* aqueous cleavage of the Si-H bond of Si(AsH2)(SiH3)(OH)-H (a cluster model of silicon with arsenic) by OH⁻, associative pathway, 3 additional explicit waters, etchant concentration 1 mol/L: LC-ωPBE-D3(BJ)/SMD//B3LYP-D4 (remark: this method missed its lab check) Gibbs energy of the reactant complex relative to the separated reactants (25 °C) -9.7 kJ/mol, Gibbs energy of the first transition state relative to the separated reactants (Si-O forms, 25 °C) 43.0 kJ/mol, Gibbs energy of the first intermediate relative to the separated reactants (adduct, 25 °C) 4.5 kJ/mol, Gibbs energy of the second transition state relative to the separated reactants (Si-H breaks, 25 °C) 51.9 kJ/mol, Gibbs energy of the second intermediate relative to the separated reactants (with the bond broken and a new group on the center, 25 °C) 26.7 kJ/mol, Gibbs energy of the product complex relative to the separated reactants (25 °C) -82.2 kJ/mol
* oxidation of the Si–C bond in Si(OH)3-CH3 (a cluster model of a low-k organosilicate dielectric) by aqueous H2O2, 3 additional explicit water molecules, 1 M etchant, stepwise oxidation: PBE0-D3(BJ)/SMD//B3LYP-D4 (remark: this method missed its lab check) Gibbs energy of the reactant complex relative to the separated reactants (25 °C) 13.9 kJ/mol, Gibbs energy of the intermediate relative to the separated reactants (adduct, 25 °C) 101.5 kJ/mol, Gibbs energy of the second transition state relative to the separated reactants (C-O forms, Si-C breaks and O-O breaks, 25 °C) 159.3 kJ/mol, Gibbs energy of the product complex relative to the separated reactants (25 °C) -315.8 kJ/mol
* water-induced Si–O bond scission in aqueous Si(OH)3-OSi(OH)3 (a molecular model of SiO2), model with 3 extra explicit waters, reacting associatively in pure water: ωB97M-V/SMD//B3LYP-D4 (remark: this method missed its lab check) Gibbs energy of the reactant complex relative to the separated reactants (25 °C) 0.1 kJ/mol, Gibbs energy of the intermediate relative to the separated reactants (adduct, 25 °C) 82.0 kJ/mol, Gibbs energy of the product complex relative to the separated reactants (25 °C) 14.9 kJ/mol
* rupture of the Si–N linkage of Si(OH)2F–NHSiH3 (a molecular model of silicon nitride) on reaction with the F⁻ ion in water, associative pathway, 3 additional explicit waters, etchant concentration 1 mol/L: r²SCAN-D4/SMD//B3LYP-D4 (remark: this method missed its lab check) Gibbs energy of the reactant complex relative to the separated reactants (25 °C) 1.5 kJ/mol, Gibbs energy of the first transition state relative to the separated reactants (Si-F forms, 25 °C) 17.0 kJ/mol, Gibbs energy of the first intermediate relative to the separated reactants (adduct, 25 °C) -4.3 kJ/mol, Gibbs energy of the second transition state relative to the separated reactants (H transfer, 25 °C) 40.7 kJ/mol, Gibbs energy of the second intermediate relative to the separated reactants (adduct, 25 °C) 37.2 kJ/mol, Gibbs energy of the third intermediate relative to the separated reactants (adduct, 25 °C) 23.0 kJ/mol